{"compound": "AuPt5Mg6", "space_group": "Cmmm", "method": "r2SCAN", "G [GPa]": 59.7, "elastic modulus [GPa]": 155, "Poisson coefficient": 0.30, "crystal density [g cm⁻³]": 11.6, "bulk modulus of elasticity [GPa]": 130, "universal elastic anisotropy index": 0.79}
{"compound": "PtUGe", "space_group": "Imm2", "method": "r2SCAN", "U-6d N(EF) per eV per U atom": 0.32, "U-5f N(EF) per eV per U atom": 0.77, "Pt-5d N(EF) per eV per Pt atom": 0.11, "Ge-4s N(EF) per eV per Ge atom": 0.014, "Ge-4p N(EF) per eV per Ge atom": 0.13}
{"compound": "FeIrSe4", "space_group": "P21/c", "method": "HSE06", "calculated electronic band gap [eV]": 0.00}
{"compound": "PaCaK2Se4", "space_group": "P2/m", "method": "r²SCAN+rVV10", "volume per atom [Å³ per atom]": 29.7}
{"compound": "RhFe2Br8", "space_group": "Cm", "method": "r²SCAN+U+rVV10", "volume per atom [Å³ per atom]": 28.9}
{"compound": "U2LaNa3S6", "space_group": "C2/m", "method": "r2SCAN", "calculated electronic band gap [eV]": 0.07}
{"compound": "Pd3NiY4", "space_group": "Pm", "method": "r2SCAN", "ε1 at 633 nm": -2.2, "imaginary permittivity ε″ at 633 nm": 16}
{"compound": "Ba4GaO", "space_group": "Pmn21", "method": "r2SCAN", "crystal density [g cm⁻³]": 4.34}
{"compound": "K5EuMo4O16", "space_group": "P2/m", "method": "HSE06", "calculated Eg^dir [eV]": 3.16}
{"compound": "Pt2RhSi", "space_group": "C2/m", "method": "r2SCAN", "Pt-5d N(EF) per eV per Pt atom": 0.62, "Rh-4d N(EF) per eV per Rh atom": 1.38, "Si-3p N(EF) per eV per Si atom": 0.10}
{"compound": "Nd3SbO7", "space_group": "Cmcm", "method": "r2SCAN", "n(Nd 5d) per atom summed over filled states": 1.2, "barycentre of the filled part of the Nd 5d band referenced to the valence band edge Ev [eV]": -2.28, "n(Sb 5s) per atom summed over filled states": 0.7, "barycentre of the filled part of the Sb 5s band referenced to the valence band edge Ev [eV]": -7.83, "n(Sb 5p) per atom summed over filled states": 1.1, "barycentre of the filled part of the Sb 5p band referenced to the valence band edge Ev [eV]": -4.43}
{"compound": "MgAu8Ga2", "space_group": "P-1", "method": "r2SCAN", "ωp [eV]": 5.66, "√⟨v_F²⟩ [×10⁵ m/s]": 9.96, "resistivity–mean free path product (ρλ) [×10⁻¹⁶ Ω m²]": 16.1, "ħω_p,min [eV]": 5.25, "plasma frequency along the direction where it is highest [eV]": 5.93, "ρλ product along the best axis [×10⁻¹⁶ Ω m²]": 14.8}